With TM, we obtain for neutral hydrogen in an interstitial position (Hᵢ) in AlIn₆As₆Sb (No. 160) (42-atom supercell, referenced to the pure elements) (remark: doubtful: it includes the strain energy of another functional's geometry) a ΔE_f of 0.68 eV.
Calculations on a neutral sulfur monovacancy (VS) (site 3 of 3) in Ba₆S₅Te (No. 12) (36-atom supercell, referenced to the pure elements) with HSE06 hybrid DFT (remark: doubtful: it includes the strain energy of another functional's geometry) yield a ΔE_f of 5.02 eV.